First-principles data

Au2 Eu1 Ge2 Sr1 Zn4 (Amm2)
functional: PBEsol
excess enthalpy over a mechanical mixture of I4mm EuAuZn₂Ge and I4mm SrAuZn₂Ge: 0.794 meV/atom
Hill-averaged Poisson ratio: 0.301
polycrystalline longitudinal elastic wave velocity vl: 3.797 km s⁻¹
transverse wave speed cT in a polycrystalline solid: 2.027 km s⁻¹
elastic Debye temperature θD: 250.0 K